First-principles data

With MACE-MPA-0 (machine-learned potential), we obtain for LuNi₅ [P6/mmm] (+1% axial strain in the [11̄00] direction) an energy relative to the unstrained cell of 0.803 meV/atom and a uniaxial stress, positive in tension of 1.924 GPa.

With PET-OMat-S (machine-learned potential), we obtain for Mg₂ZnO₃ [P3̄m1] (-2.4% (0001) biaxial strain) an energy relative to the unstrained cell of 13.03 meV/atom and a mean in-plane stress, positive in tension of -9.203 GPa.

Calculations on TaW [Cmme] (+0.5% (100) biaxial strain) with PET-OMAD-S (machine-learned potential) yield an energy relative to the unstrained cell of 0.753 meV/atom and a mean in-plane stress, positive in tension of 1.459 GPa.

Calculations on PbFCl-type CaHBr (+2% (001) biaxial strain) with PBE+D3 yield an energy relative to the unstrained cell of 3.423 meV/atom and a mean in-plane stress, positive in tension of 1.354 GPa.

With SevenNet-l3i5+D3(BJ) (machine-learned potential), we obtain for ScAlO₃ [Cm] (-1% (100) biaxial strain) an energy relative to the unstrained cell of 1.070 meV/atom and a mean in-plane stress, positive in tension of -1.631 GPa.

With PET-MAD-S 1.6 (machine-learned potential), we obtain for monoclinic HfO₂ (+2.4% equibiaxial strain in (001), other strain components zero) an energy relative to the unstrained cell of 21.68 meV/atom and a mean in-plane stress, positive in tension of 11.81 GPa.

With r²SCAN, we obtain for tiemannite (HgSe) (-2.4% (111) biaxial strain) an energy relative to the unstrained cell of 8.455 meV/atom and a mean in-plane stress, positive in tension of -1.912 GPa.

With RPBE, we obtain for SnCSi₆ [P4̄2m] (+1.5% axial strain in the [001] direction) an energy relative to the unstrained cell of 1.366 meV/atom and a uniaxial stress, positive in tension of 1.580 GPa.

Calculations on TlSe [P63/mmc] (+1% biaxial strain in the (0001) plane) with rSCAN (remark: doubtful) yield an energy relative to the unstrained cell of 1.032 meV/atom.

Calculations on Ga₂TeSe [P3m1] (+1.6% (0001) biaxial strain) with PBE+D3(BJ) yield an energy relative to the unstrained cell of 3.659 meV/atom and a mean in-plane stress, positive in tension of 1.395 GPa.

Calculations on Nb₈As₃P₅ [Cm] (+1% (001) biaxial strain) with GGA-PBEsol yield an energy relative to the unstrained cell of 2.970 meV/atom and a mean in-plane stress, positive in tension of 2.937 GPa.

Calculations on Na₂LiF₃ [P3̄m1] (+2% equibiaxial strain in (0001), other strain components zero) with PET-OMAD-S (machine-learned potential) yield an energy relative to the unstrained cell of 3.237 meV/atom and a mean in-plane stress, positive in tension of 2.295 GPa.

Calculations on TaZn₂ [Fd3̄m] (-1% axial strain in the [111] direction) with LDA (VWN) (remark: doubtful: it includes the strain energy of another functional's geometry) yield an energy relative to the unstrained cell of -4.230 meV/atom.

With PET-OMat-S (machine-learned potential), we obtain for a 2D sheet of WMoSe₄ (in-plane uniaxial ε = +3.6%, ⊥ shortest lattice translation) an energy relative to the unstrained cell of 11.85 meV/atom and a uniaxial stress, positive in tension of 3.269 N/m.

Calculations on KNaGeF₆ [F4̄3m] (-1.5% (001) biaxial strain) with GGA-PBE yield an energy relative to the unstrained cell of 1.960 meV/atom and a mean in-plane stress, positive in tension of -1.193 GPa.

Calculations on CdZnGa4O8 [C2/m] (-1% biaxial strain in the (001) plane) with GFN1-xTB (tight binding) yield an energy relative to the unstrained cell of 1.244 meV/atom and a mean in-plane stress, positive in tension of -1.767 GPa.

With r²SCAN, we obtain for BaPbZr₂O₆ [Pmm2] (+2% (001) biaxial strain) an energy relative to the unstrained cell of 9.737 meV/atom and a mean in-plane stress, positive in tension of 5.433 GPa.

With rigid-ion Morse (force field), we obtain for Ba₂SnTiO₆ [Amm2] (uniaxially strained by +3% along [010], zero transverse strain) (remark: doubtful) an energy relative to the unstrained cell of 10.25 meV/atom and a uniaxial stress, positive in tension of 7.856 GPa.

Calculations on MnTe [Cmcm] (uniaxially strained by +2.4% along [010], zero transverse strain) with MACE-MPA-0 (machine-learned potential) (remark: doubtful: it relaxed to a cell whose proportions differ from the given one's by over 8%) yield an energy relative to the unstrained cell of 2.856 meV/atom and a uniaxial stress, positive in tension of 1.570 GPa.

With GFN1-xTB (tight binding), we obtain for hcp Pd [P6₃/mmc] (+2% equibiaxial strain in (101̄0), other strain components zero) an energy relative to the unstrained cell of 11.46 meV/atom and a mean in-plane stress, positive in tension of 5.559 GPa.

Calculations on a 2D sheet of Y₂C₂IBr (in-plane uniaxial ε = +1.5%, ⊥ shortest lattice translation) with SevenNet-l3i5 (machine-learned potential) yield an energy relative to the unstrained cell of 0.647 meV/atom and a uniaxial stress, positive in tension of 0.584 N/m.

With WC, we obtain for a sheet of PbO (+1.5% biaxial strain in its plane) an energy relative to the unstrained cell of 2.975 meV/atom and a mean in-plane stress, positive in tension of 0.804 N/m.

With GGA-PBEsol, we obtain for SnGe₂Si₃N₈ [C2] (+1% (001) biaxial strain) an energy relative to the unstrained cell of 2.719 meV/atom and a mean in-plane stress, positive in tension of 4.101 GPa.

With GFN1-xTB (tight binding), we obtain for Ga₃AlP₂As₂ [Amm2] (uniaxially strained by +2.4% along [010], zero transverse strain) an energy relative to the unstrained cell of 4.382 meV/atom and a uniaxial stress, positive in tension of 2.543 GPa.